According to r²SCAN, GaIn2Au6 (P-62m) has a magnetic moment per atom of 0.0 μB/atom. According to r²SCAN+rVV10, HgIn2Te2 (C2/m) has a magnetic moment per atom of 0.0 μB/atom. According to PBEsol, TlKO2 (R-3m) has a magnetic moment per atom of 0.0 μB/atom. According to PBE, In3ScY2 (P-3m1) has a magnetic moment per atom of 0.0 μB/atom.